Relaxed structures from a DFT study of these cases:
- a Ga dangling bond (backed by three N) with added S near the interface of Si3N4 on the polar faces of GaN
- a Ga dangling bond (backed by three N) near the interface of Si3N4 on the polar faces of GaN

They can include metastable forms and reference structures, such as a clean host or a free molecule. Learned potentials proposed many of the starting structures, and made any amorphous part.

A periodic cell (Ga75H20N146SSi50, charge +1), relaxed in r2SCAN:
292
Lattice="11.4786 0 0 -0.4415 11.4701 0 -0.2932 -0.2245 23.9293" pbc="T T T"
H 7.214 10.348 0.03
N 10.158 1.233 0.455
N 0.037 6.631 0.536
N 9.181 4.403 0.685
N 1.684 0.445 0.841
N 6.989 1.976 0.794
N 3.84 2.72 0.835
N 0.762 3.568 0.836
N 6.13 4.989 0.753
N 2.165 8.871 0.828
N 10.537 9.646 0.781
N 4.301 11.104 0.786
N 3.056 5.788 0.853
N 8.303 7.366 0.921
N 5.263 8.092 0.886
N 7.411 10.421 1.017
Ga 8.733 2.508 1.256
Ga 10.134 7.85 1.338
Ga 9.228 10.979 1.321
Ga 0.4 1.686 1.368
Ga 5.691 3.184 1.407
Ga 10.95 4.882 1.413
Ga 7.845 5.573 1.449
Ga 4.751 6.277 1.401
Ga 1.785 7.043 1.357
Ga 0.838 10.196 1.385
Ga 6.524 0.291 1.458
Ga 3.368 0.912 1.459
Ga 2.583 4.098 1.456
Ga 3.915 9.35 1.492
Ga 6.996 8.628 1.552
N 0.35 1.765 3.34
N 8.791 2.529 3.268
N 10.963 4.857 3.331
N 1.688 7.116 3.341
N 10.104 7.871 3.301
N 9.214 10.962 3.296
N 6.526 0.224 3.407
N 3.468 0.975 3.408
N 5.65 3.288 3.365
N 2.567 4.028 3.4
N 7.872 5.575 3.37
N 4.811 6.346 3.372
N 3.905 9.392 3.41
N 0.81 10.149 3.36
N 6.999 8.64 3.456
Ga 1.676 0.476 3.986
Ga 10.083 1.262 3.988
Ga 7.008 2.026 3.956
Ga 3.897 2.764 4.022
Ga 0.797 3.538 3.987
Ga 9.206 4.294 3.975
Ga 6.099 5.062 4.009
Ga 3.021 5.837 3.968
Ga -0.056 6.628 4.006
Ga 8.348 7.362 4.004
Ga 5.226 8.112 4.048
Ga 2.117 8.887 4.011
Ga 10.524 9.671 3.967
Ga 7.451 10.453 4.002
Ga 4.337 11.185 4.055
N 7.002 2.029 5.925
N 0.799 3.554 5.943
N 9.208 4.313 5.927
N 3.014 5.851 5.934
N 8.338 7.387 5.946
N 10.519 9.685 5.928
N 1.68 0.497 5.964
N 10.08 1.263 5.952
N 3.896 2.786 5.977
N 6.11 5.08 5.951
N -0.074 6.622 5.955
N 5.221 8.142 5.982
N 2.125 8.915 5.961
N 7.447 10.455 5.955
N 4.335 11.203 6.002
Ga 7.882 5.598 6.55
Ga 6.557 0.253 6.588
Ga 3.439 1.01 6.611
Ga 0.364 1.778 6.602
Ga 8.753 2.535 6.582
Ga 5.675 3.292 6.574
Ga 2.565 4.073 6.575
Ga 10.97 4.831 6.583
Ga 4.776 6.349 6.582
Ga 1.703 7.128 6.581
Ga 10.094 7.916 6.592
Ga 6.999 8.666 6.567
Ga 3.886 9.412 6.6
Ga 0.799 10.184 6.6
Ga 9.209 10.95 6.603
N 8.741 2.548 8.54
N 5.675 3.304 8.526
N 2.561 4.087 8.536
N 10.98 4.841 8.54
N 7.884 5.626 8.485
N 4.775 6.361 8.527
N 1.704 7.148 8.526
N 10.1 7.953 8.545
N 6.992 8.683 8.514
N 3.881 9.416 8.548
N 6.543 0.252 8.555
N 3.436 1.029 8.591
N 0.366 1.788 8.578
N 0.803 10.188 8.574
N 9.209 10.96 8.568
Ga 9.191 4.352 9.124
Ga 6.126 5.099 9.126
Ga -0.064 6.653 9.132
Ga 8.327 7.41 9.119
Ga 5.23 8.149 9.133
Ga 4.329 11.191 9.141
Ga 1.659 0.487 9.211
Ga 10.067 1.282 9.187
Ga 6.978 2.035 9.2
Ga 3.905 2.85 9.153
Ga 0.822 3.571 9.224
Ga 3.005 5.868 9.176
Ga 2.125 8.912 9.218
Ga 7.437 10.452 9.18
Ga 10.534 9.722 9.272
N 6.134 5.107 11.05
N 8.341 7.447 11.042
N 10.049 1.299 11.132
N 3.906 2.867 11.126
N 9.178 4.388 11.054
N 3.001 5.878 11.12
N -0.067 6.688 11.056
N 5.242 8.159 11.073
N 7.419 10.465 11.149
N 4.27 11.177 11.121
N 1.671 0.473 11.22
N 6.962 2.018 11.178
N 0.822 3.583 11.23
N 2.142 8.896 11.182
N 10.551 9.791 11.313
Ga 3.437 1.069 11.479
Ga 10.942 4.921 11.639
Ga 8.748 2.612 11.704
Ga 7.856 5.689 11.701
Ga 4.795 6.36 11.674
Ga 10.088 7.948 11.741
Ga 7.001 8.662 11.709
Ga 6.474 0.216 11.756
Ga 0.326 1.776 11.836
Ga 5.692 3.357 11.805
Ga 1.668 7.107 11.812
Ga 3.918 9.357 11.777
Ga 9.127 11.045 11.844
Ga 2.595 4.141 11.89
Ga 0.913 10.145 12.012
H 0.247 1.52 13.372
N 8.934 2.952 13.567
N 10.769 5.226 13.575
N 8.067 5.819 13.628
N 4.913 6.332 13.57
N 10 7.854 13.643
N 7.014 8.405 13.63
N 5.65 11.211 13.571
N 5.715 3.619 13.7
N 1.398 7.15 13.74
N 2.954 4.39 13.776
N 4.029 8.809 13.774
N 9.037 -0.039 13.921
H 6.643 3.981 13.915
S 3.692 1.7 14.047
H -0.048 4.546 13.974
N 1.525 9.832 13.971
Si 9.125 4.592 14.077
H 4.181 9.759 14.137
Si 8.405 7.453 14.162
Si 5.479 7.766 14.205
Si 4.605 4.821 14.258
Si -0.222 6.854 14.267
H 0.437 2.639 14.421
Si 2.377 8.358 14.491
H 9.358 10.953 14.451
Si 7.011 10.974 14.603
Si 5.558 0.924 14.723
Si 8.775 1.679 14.691
N 0.536 3.392 15.11
N 7.202 1.251 15.232
Si 2.12 3.993 15.182
Si 0.833 10.571 15.275
N 1.445 0.773 15.583
N 3.385 2.551 15.642
N 9.194 4.338 15.743
N 10.624 10.587 15.736
N 10.052 1.812 15.903
N 5.698 7.629 15.914
N 8.483 7.82 15.883
N 4.676 4.793 16.013
N -0.377 6.772 16.02
N 6.641 10.113 16.015
N 4.669 0.246 16.127
Si 10.59 3.437 16.148
N 2.812 8.028 16.177
Si -0.182 0.757 16.33
Si 2.99 0.99 16.344
H 9.061 5.123 16.366
N 1.947 5.229 16.389
Si 7.059 8.518 16.5
Si 4.654 3.288 16.862
Si 9.823 7.557 16.921
Si 4.376 7.848 16.923
N 1.306 10.008 16.917
H 6.503 1.972 17.038
Si 5.321 10.72 17.077
Si 3.458 5.311 17.173
Si 0.486 5.716 17.159
Si -0.349 10.159 17.348
N 11.072 4.16 17.597
Si 2.522 9.118 17.627
N 4.283 9.44 17.649
N 5.766 2.313 17.663
H 6.825 6.017 17.846
N 2.558 1.29 17.945
N -0.152 0.279 18.048
N 3.497 3.825 18.011
N 10.329 8.871 17.983
N 9.413 6.397 18.101
N 4.068 6.594 18.095
N 6.898 0.062 18.241
N 7.112 8.704 18.206
H 1.849 0.644 18.273
N 0.612 6.696 18.593
H 8.74 2.087 18.677
Si 7.941 5.953 18.803
Si 2.689 2.661 18.924
Si 7.407 10.296 18.943
Si 10.065 3.837 19.047
N 9.643 2.157 19.14
Si 5.928 1.234 19.165
N 8.364 4.381 19.324
Si 10.578 6.463 19.39
N 2.099 8.8 19.353
Si 10.359 0.642 19.471
N 9 10.615 19.56
Si 10.133 9.246 19.689
Si 4.285 6.223 19.829
Si 6.508 8.06 19.762
Si 1.615 7.213 19.945
N 4.986 -0.11 19.953
N 1.331 2.982 19.957
N 3.86 2.252 20.076
N 5.425 4.845 20.13
N 10.94 4.918 20.07
N 2.572 5.785 20.244
N 7.511 6.796 20.272
N 9.912 7.718 20.341
N 4.894 7.858 20.291
N 6.423 2.434 20.362
Si 7.132 4 20.432
N 6.644 9.689 20.358
N 2.15 0.283 20.513
Si 1.136 4.603 20.612
N -0.013 9.845 20.644
Si 1.729 10.025 20.602
Si 3.784 0.701 20.791
Si 4.916 3.322 20.755
Si 4.789 9.693 20.825
Si 1.14 1.559 21.065
N 10.999 0.903 21.16
H -0.373 10.658 21.16
Si 8.707 7.321 21.492
H 0.208 8.194 21.526
N 0.73 7.317 21.557
N 3.149 9.849 21.688
Si 7.27 10.047 21.951
N 8.373 0.243 22.165
N 7.365 4.274 22.167
N 0.784 4.795 22.318
N 8.215 8.696 22.34
N 4.522 3.611 22.401
N 9.562 5.983 22.364
N 5.533 10.116 22.426
H 7.571 0.782 22.518
N 4.086 0.923 22.464
Si 9.805 1.234 22.525
N 1.682 2.277 22.538
N 10.121 3.007 22.523
H 5.494 6.096 22.529
Si -0.149 6.205 22.652
Si 8.972 4.367 22.84
Si 5.789 4.707 22.936
Si 3.432 2.388 23.048
Si 0.382 3.326 23.046
Si 4.058 10.816 22.97
H 1.934 8.649 23.736
H 10.176 9.408 23.689
H 7.954 7.314 23.841
H 5.006 7.931 23.796

A periodic cell (Ga75H20N146SSi50, charge +2, net moment 1 μB), relaxed in r2SCAN:
292
Lattice="11.4786 0 0 -0.4415 11.4701 0 -0.2932 -0.2245 23.9293" pbc="T T T"
H 7.215 10.343 0.02
N 10.161 1.234 0.451
N 0.037 6.64 0.53
N 9.178 4.411 0.683
N 6.128 4.999 0.749
N 6.986 1.982 0.786
N 3.841 2.729 0.834
N 0.753 3.587 0.836
N 3.059 5.792 0.843
N 2.173 8.875 0.803
N 10.533 9.652 0.755
N 4.3 11.107 0.779
N 8.299 7.373 0.911
N 5.262 8.097 0.878
N 1.678 0.477 1.013
N 7.412 10.421 1.007
Ga 8.721 2.524 1.255
Ga 10.125 7.847 1.328
Ga 9.22 10.984 1.316
Ga 0.319 1.773 1.4
Ga 5.702 3.202 1.407
Ga 10.939 4.907 1.412
Ga 7.842 5.581 1.446
Ga 4.752 6.281 1.4
Ga 1.784 7.038 1.351
Ga 0.82 10.12 1.379
Ga 6.539 0.295 1.454
Ga 3.466 0.947 1.488
Ga 2.582 4.111 1.458
Ga 6.995 8.63 1.549
Ga 3.925 9.349 1.489
N 0.353 1.766 3.341
N 8.794 2.532 3.263
N 10.963 4.862 3.329
N 1.689 7.123 3.331
N 10.107 7.878 3.29
N 0.815 10.168 3.328
N 9.216 10.965 3.287
N 6.528 0.227 3.4
N 3.467 0.976 3.409
N 5.651 3.29 3.361
N 2.567 4.032 3.397
N 7.873 5.578 3.365
N 4.811 6.347 3.368
N 3.908 9.394 3.402
N 6.999 8.641 3.451
Ga 1.679 0.484 4.01
Ga 10.073 1.26 3.995
Ga 7.009 2.027 3.96
Ga 3.901 2.779 4.031
Ga 0.801 3.555 3.997
Ga 9.205 4.299 3.978
Ga 6.101 5.066 4.011
Ga 3.024 5.843 3.973
Ga -0.055 6.634 4.006
Ga 8.349 7.364 4.006
Ga 2.127 8.887 4.009
Ga 10.517 9.673 3.963
Ga 7.45 10.451 4.003
Ga 5.23 8.109 4.051
Ga 4.349 11.178 4.062
N 10.085 1.259 5.947
N 7.005 2.024 5.923
N 0.803 3.55 5.942
N 9.21 4.311 5.925
N 6.112 5.075 5.949
N 3.017 5.848 5.933
N -0.07 6.621 5.949
N 8.34 7.384 5.944
N 2.124 8.916 5.95
N 10.526 9.684 5.915
N 1.683 0.494 5.963
N 3.898 2.782 5.975
N 5.222 8.136 5.981
N 7.451 10.451 5.95
N 4.338 11.199 5.999
Ga 6.562 0.248 6.593
Ga 3.445 1.007 6.62
Ga 0.366 1.777 6.612
Ga 8.757 2.533 6.584
Ga 5.679 3.288 6.578
Ga 2.568 4.071 6.585
Ga 10.971 4.83 6.585
Ga 7.882 5.594 6.556
Ga 4.781 6.341 6.591
Ga 1.705 7.125 6.583
Ga 10.097 7.914 6.592
Ga 7.001 8.662 6.572
Ga 3.889 9.406 6.604
Ga 0.8 10.179 6.609
Ga 9.212 10.946 6.605
N 8.751 2.54 8.534
N 5.678 3.29 8.525
N 2.567 4.076 8.54
N 10.987 4.835 8.536
N 7.881 5.614 8.489
N 4.784 6.341 8.535
N 1.71 7.141 8.523
N 10.103 7.948 8.54
N 6.993 8.673 8.513
N 3.884 9.404 8.544
N 6.547 0.241 8.553
N 3.44 1.019 8.588
N 0.371 1.78 8.578
N 0.804 10.18 8.573
N 9.211 10.951 8.563
Ga 9.198 4.345 9.123
Ga 6.131 5.075 9.145
Ga -0.06 6.647 9.131
Ga 8.331 7.4 9.118
Ga 5.234 8.133 9.136
Ga 4.331 11.179 9.145
Ga 1.665 0.479 9.219
Ga 10.072 1.27 9.191
Ga 6.989 2.025 9.192
Ga 3.91 2.836 9.16
Ga 0.826 3.563 9.231
Ga 3.009 5.859 9.183
Ga 2.128 8.905 9.221
Ga 7.44 10.44 9.186
Ga 10.534 9.716 9.281
N 9.19 4.381 11.047
N 8.342 7.429 11.035
N 10.056 1.284 11.131
N 3.917 2.849 11.134
N 6.139 5.055 11.086
N 3.005 5.865 11.126
N -0.062 6.682 11.05
N 5.242 8.124 11.073
N 4.273 11.158 11.116
N 1.675 0.462 11.216
N 6.985 2.006 11.161
N 0.829 3.572 11.234
N 2.141 8.887 11.18
N 7.418 10.448 11.153
N 10.548 9.786 11.315
Ga 3.44 1.052 11.509
Ga 10.951 4.916 11.64
Ga 6.48 0.21 11.744
Ga 8.769 2.606 11.699
Ga 7.868 5.674 11.71
Ga 4.799 6.325 11.684
Ga 10.088 7.939 11.737
Ga 7.001 8.641 11.709
Ga 0.332 1.762 11.842
Ga 5.702 3.298 11.803
Ga 1.669 7.1 11.812
Ga 3.921 9.334 11.768
Ga 2.602 4.127 11.896
Ga 9.119 11.04 11.867
Ga 0.912 10.136 12.015
H 0.249 1.502 13.376
N 6.08 -0.054 13.572
N 8.957 2.964 13.555
N 10.78 5.233 13.57
N 8.073 5.806 13.629
N 5.001 6.213 13.577
N 9.998 7.851 13.635
N 6.999 8.35 13.607
N 1.401 7.154 13.737
N 5.695 3.337 13.821
N 2.977 4.378 13.775
N 4.048 8.756 13.758
N 9.014 -0.005 13.932
H 6.648 3.64 14.042
H -0.038 4.552 13.974
N 1.53 9.841 13.974
S 3.499 1.588 14.054
Si 9.144 4.598 14.075
H 4.236 9.698 14.138
Si 8.402 7.446 14.154
Si 5.497 7.694 14.196
Si 4.616 4.735 14.294
Si -0.221 6.859 14.262
H 0.436 2.638 14.424
Si 2.379 8.363 14.488
H 9.309 10.959 14.473
Si 5.588 1.263 14.622
Si 6.956 11.129 14.638
Si 8.817 1.714 14.703
N 0.533 3.407 15.094
Si 2.121 3.987 15.178
N 7.245 1.351 15.282
Si 0.819 10.576 15.276
N 1.423 0.773 15.621
N 3.322 2.582 15.64
N 9.208 4.34 15.74
N 10.605 10.589 15.737
N 10.071 1.828 15.921
N 5.699 7.634 15.908
N 8.476 7.838 15.871
N 4.697 4.768 16.035
N -0.38 6.779 16.016
N 6.612 10.151 15.974
N 4.707 0.389 16.099
Si 10.607 3.45 16.151
N 2.811 8.032 16.171
Si -0.188 0.755 16.347
Si 2.995 1.006 16.335
H 9.054 5.119 16.366
N 1.953 5.24 16.375
Si 7.051 8.559 16.466
Si 4.636 3.277 16.902
Si 9.81 7.561 16.91
Si 4.378 7.878 16.91
N 1.286 9.997 16.91
Si 5.306 10.793 17.019
H 6.512 2.022 17.075
Si 0.493 5.73 17.149
Si 3.459 5.321 17.169
Si -0.363 10.151 17.344
N 11.086 4.169 17.602
Si 2.52 9.135 17.612
N 4.271 9.496 17.598
N 5.779 2.355 17.711
H 6.818 6.017 17.841
N 2.563 1.287 17.951
N 3.472 3.837 18.026
N 10.313 8.868 17.983
N -0.158 0.269 18.059
N 9.408 6.397 18.091
N 4.07 6.61 18.084
N 6.902 0.081 18.23
N 7.102 8.725 18.18
H 1.847 0.64 18.263
H 8.758 2.09 18.646
N 0.612 6.705 18.588
Si 7.936 5.955 18.795
Si 2.674 2.658 18.932
Si 7.398 10.307 18.925
Si 10.066 3.842 19.046
N 9.643 2.161 19.144
Si 5.946 1.236 19.172
N 8.363 4.386 19.327
N 2.107 8.807 19.346
Si 10.574 6.467 19.377
Si 10.348 0.638 19.466
N 8.989 10.615 19.564
Si 6.506 8.072 19.734
Si 10.125 9.247 19.683
Si 4.283 6.233 19.817
Si 1.616 7.219 19.934
N 4.99 -0.099 19.961
N 1.321 2.978 19.982
N 3.835 2.268 20.1
N 5.421 4.852 20.133
N 10.94 4.927 20.071
N 2.571 5.79 20.239
N 7.506 6.811 20.259
N 9.915 7.717 20.339
N 4.892 7.871 20.274
N 6.64 9.696 20.346
N 6.415 2.438 20.382
Si 7.126 4.005 20.429
N 2.145 0.282 20.521
Si 1.133 4.611 20.606
N -0.014 9.842 20.639
Si 1.729 10.023 20.591
Si 3.78 0.709 20.788
Si 4.91 3.33 20.755
Si 4.791 9.695 20.814
Si 1.128 1.55 21.066
N 10.988 0.898 21.164
H -0.376 10.656 21.15
Si 8.703 7.327 21.48
H 0.202 8.191 21.52
N 0.733 7.319 21.557
N 3.148 9.848 21.688
Si 7.273 10.05 21.935
N 8.366 0.25 22.168
N 7.357 4.288 22.168
N 0.789 4.789 22.318
N 8.223 8.705 22.336
N 4.513 3.62 22.405
N 9.56 5.988 22.363
N 5.538 10.115 22.423
H 7.559 0.788 22.508
N 4.072 0.921 22.471
Si 9.793 1.242 22.504
N 10.11 3.011 22.524
H 5.479 6.109 22.53
N 1.651 2.226 22.581
Si -0.149 6.205 22.639
Si 8.962 4.379 22.834
Si 5.782 4.721 22.929
Si 3.438 2.393 23.043
Si 0.363 3.328 23.041
Si 4.065 10.813 22.955
H 1.947 8.633 23.71
H 10.146 9.397 23.664
H 7.948 7.321 23.83
H 5.008 7.933 23.787

A periodic cell (Ga75H20N146SSi50, charge +2, net moment 1 μB), relaxed in r2SCAN:
292
Lattice="11.4786 0 0 -0.4415 11.4701 0 -0.2932 -0.2245 23.9293" pbc="T T T"
H 7.219 10.314 0.021
N 10.166 1.229 0.448
N 0.036 6.636 0.539
N 9.182 4.404 0.683
N 6.993 1.968 0.778
N 3.848 2.723 0.838
N 0.757 3.582 0.843
N 6.135 4.986 0.751
N 3.063 5.781 0.838
N 2.178 8.862 0.799
N 10.537 9.642 0.752
N 4.304 11.096 0.786
N 8.303 7.361 0.913
N 5.267 8.083 0.877
N 1.683 0.466 1.008
N 7.417 10.407 1.005
Ga 8.726 2.515 1.257
Ga 10.127 7.839 1.335
Ga 9.226 10.973 1.313
Ga 0.325 1.763 1.398
Ga 5.711 3.188 1.408
Ga 10.941 4.899 1.419
Ga 4.756 6.268 1.401
Ga 1.789 7.025 1.352
Ga 0.826 10.108 1.375
Ga 6.547 0.282 1.455
Ga 3.47 0.938 1.488
Ga 2.588 4.103 1.462
Ga 7.847 5.57 1.452
Ga 3.929 9.335 1.488
Ga 6.999 8.616 1.552
N 0.359 1.749 3.336
N 8.799 2.515 3.26
N 10.967 4.845 3.332
N 1.694 7.103 3.33
N 10.111 7.86 3.292
N 0.821 10.148 3.322
N 9.222 10.947 3.281
N 6.536 0.209 3.396
N 3.473 0.958 3.406
N 5.659 3.271 3.359
N 2.573 4.015 3.397
N 7.878 5.56 3.368
N 4.816 6.326 3.366
N 3.913 9.373 3.399
N 7.004 8.621 3.451
Ga 1.684 0.464 4.006
Ga 10.078 1.242 3.991
Ga 7.015 2.009 3.96
Ga 3.908 2.76 4.029
Ga 0.806 3.537 3.996
Ga 9.21 4.281 3.98
Ga 6.106 5.045 4.013
Ga 3.029 5.824 3.977
Ga -0.05 6.616 4.008
Ga 8.354 7.345 4.009
Ga 5.236 8.087 4.05
Ga 2.132 8.867 4.005
Ga 10.523 9.655 3.961
Ga 7.457 10.431 4.001
Ga 4.355 11.158 4.056
N 10.091 1.235 5.94
N 7.012 2.001 5.919
N 0.808 3.526 5.937
N 9.216 4.288 5.925
N 6.117 5.049 5.948
N 3.024 5.822 5.933
N -0.064 6.597 5.949
N 8.346 7.357 5.945
N 2.129 8.887 5.942
N 10.53 9.659 5.91
N 7.459 10.424 5.945
N 1.687 0.468 5.953
N 3.905 2.758 5.969
N 5.23 8.106 5.977
N 4.346 11.17 5.99
Ga 6.571 0.222 6.583
Ga 3.452 0.979 6.609
Ga 0.372 1.752 6.606
Ga 8.765 2.508 6.582
Ga 5.684 3.261 6.578
Ga 2.575 4.043 6.585
Ga 10.978 4.805 6.585
Ga 7.887 5.568 6.558
Ga 4.786 6.312 6.593
Ga 1.712 7.098 6.585
Ga 10.104 7.889 6.591
Ga 7.007 8.635 6.57
Ga 3.895 9.375 6.593
Ga 0.806 10.152 6.601
Ga 9.219 10.921 6.6
N 6.563 0.211 8.538
N 8.76 2.513 8.53
N 5.681 3.257 8.524
N 2.573 4.042 8.536
N 10.994 4.806 8.533
N 7.883 5.582 8.492
N 4.789 6.302 8.537
N 1.718 7.103 8.524
N 10.108 7.917 8.538
N 6.998 8.641 8.511
N 3.891 9.36 8.528
N 3.45 0.981 8.564
N 0.378 1.752 8.565
N 0.81 10.144 8.557
N 9.219 10.922 8.557
Ga 9.207 4.317 9.121
Ga 6.134 5.038 9.148
Ga -0.053 6.617 9.131
Ga 8.336 7.369 9.116
Ga 5.238 8.094 9.132
Ga 4.342 11.14 9.119
Ga 1.676 0.446 9.204
Ga 10.083 1.242 9.185
Ga 6.998 1.994 9.179
Ga 3.909 2.79 9.161
Ga 0.834 3.53 9.228
Ga 3.014 5.819 9.191
Ga 2.133 8.872 9.209
Ga 7.45 10.409 9.178
Ga 10.543 9.687 9.272
N 9.201 4.356 11.045
N 8.346 7.394 11.032
N 10.064 1.257 11.126
N 3.912 2.799 11.119
N 6.145 5.011 11.099
N 3.008 5.818 11.14
N -0.056 6.651 11.051
N 5.249 8.066 11.072
N 7.434 10.409 11.148
N 4.311 11.091 11.057
N 1.678 0.421 11.165
N 6.997 1.976 11.152
N 0.835 3.538 11.228
N 2.144 8.852 11.171
N 10.549 9.752 11.306
Ga 3.465 0.974 11.558
Ga 10.965 4.883 11.642
Ga 6.489 0.17 11.707
Ga 8.782 2.581 11.691
Ga 7.876 5.64 11.709
Ga 4.799 6.272 11.7
Ga 10.092 7.908 11.731
Ga 7.003 8.604 11.702
Ga 3.93 9.293 11.733
Ga 0.356 1.719 11.825
Ga 5.684 3.247 11.762
Ga 1.676 7.066 11.81
Ga 2.608 4.068 11.909
Ga 9.129 11.014 11.858
Ga 0.914 10.117 11.982
H 0.275 1.482 13.364
N 8.976 2.962 13.544
N 6.141 0.011 13.558
N 10.799 5.217 13.575
N 8.08 5.786 13.629
N 4.997 6.141 13.603
N 10 7.832 13.632
N 6.988 8.305 13.598
N 1.411 7.129 13.739
N 4.048 8.713 13.743
S 3.571 1.002 13.792
N 2.984 4.254 13.798
N 9.031 0.007 13.945
N 5.662 3.228 13.857
H -0.015 4.544 13.99
N 1.505 9.808 13.979
H 6.622 3.528 14.064
Si 9.162 4.589 14.073
Si 8.403 7.429 14.149
H 4.25 9.653 14.116
Si 5.494 7.643 14.192
Si 4.589 4.673 14.346
Si -0.215 6.846 14.262
H 0.446 2.647 14.445
Si 5.617 1.406 14.518
Si 2.376 8.347 14.484
H 9.326 10.97 14.484
Si 8.846 1.73 14.704
Si 6.973 11.187 14.655
N 0.544 3.405 15.126
Si 2.159 3.92 15.25
N 7.263 1.4 15.278
Si 0.83 10.584 15.28
N 1.43 0.793 15.601
N 9.216 4.341 15.741
N 10.616 10.612 15.734
N 10.075 1.841 15.938
N 3.307 2.731 15.896
N 5.697 7.655 15.906
N 8.477 7.849 15.865
N -0.376 6.786 16.018
N 6.612 10.179 15.965
N 4.757 0.557 16.126
N 4.719 4.804 16.093
Si 10.617 3.461 16.166
N 2.808 8.046 16.176
Si -0.181 0.773 16.349
Si 2.94 1.172 16.331
H 9.052 5.126 16.356
N 1.962 5.249 16.398
Si 7.051 8.575 16.453
Si 9.813 7.571 16.905
Si 4.379 7.917 16.903
N 1.276 10.013 16.915
Si 4.514 3.322 16.97
Si 5.343 10.832 17.019
H 6.447 2.039 17.081
Si 3.454 5.383 17.207
Si 0.504 5.744 17.155
Si -0.371 10.168 17.342
N 4.256 9.566 17.539
N 11.087 4.187 17.617
Si 2.509 9.157 17.611
N 5.626 2.218 17.678
H 6.818 6.035 17.836
N 2.536 1.346 17.973
N 10.305 8.884 17.979
N -0.167 0.282 18.057
N 9.409 6.414 18.091
N 4.072 6.683 18.105
N 6.91 0.097 18.241
N 3.508 3.98 18.209
N 7.089 8.746 18.172
H 1.93 0.637 18.359
N 0.614 6.726 18.597
H 8.764 2.107 18.656
Si 7.938 5.973 18.789
Si 7.407 10.315 18.933
Si 2.665 2.72 18.967
Si 10.07 3.86 19.055
Si 5.925 1.202 19.203
N 9.646 2.179 19.159
N 8.359 4.401 19.32
N 2.118 8.831 19.349
Si 10.574 6.485 19.377
Si 10.353 0.654 19.468
N 8.992 10.629 19.569
Si 6.507 8.088 19.734
Si 10.125 9.259 19.682
Si 4.277 6.256 19.83
Si 1.613 7.245 19.947
N 4.981 -0.105 19.977
N 1.31 3.006 20.014
N 3.823 2.269 20.125
N 10.934 4.951 20.083
N 5.434 4.882 20.158
N 6.404 2.468 20.323
N 2.572 5.833 20.275
N 7.507 6.826 20.255
N 9.911 7.732 20.339
N 4.896 7.894 20.288
N 6.644 9.711 20.349
Si 7.125 4.034 20.428
N 2.141 0.29 20.533
Si 1.126 4.639 20.627
N -0.015 9.853 20.637
Si 1.726 10.033 20.6
Si 4.897 3.354 20.745
Si 3.772 0.713 20.807
Si 4.788 9.688 20.834
Si 1.126 1.565 21.078
H -0.378 10.668 21.146
N 10.99 0.904 21.169
Si 8.702 7.337 21.482
H 0.18 8.205 21.534
N 0.721 7.34 21.571
N 3.144 9.852 21.7
Si 7.275 10.06 21.939
N 8.363 0.261 22.173
N 7.365 4.277 22.166
N 0.785 4.804 22.334
N 8.221 8.714 22.338
N 4.522 3.62 22.404
N 9.554 5.997 22.369
N 5.539 10.118 22.429
N 4.077 0.92 22.484
Si 9.797 1.246 22.509
N 10.119 3.016 22.527
H 5.5 6.11 22.543
H 7.569 0.783 22.567
N 1.657 2.234 22.592
Si -0.155 6.217 22.652
Si 8.969 4.379 22.837
Si 5.792 4.717 22.933
Si 3.444 2.396 23.049
Si 4.065 10.811 22.967
Si 0.368 3.335 23.05
H 1.951 8.617 23.707
H 10.147 9.383 23.661
H 7.952 7.302 23.832
H 5.014 7.916 23.787
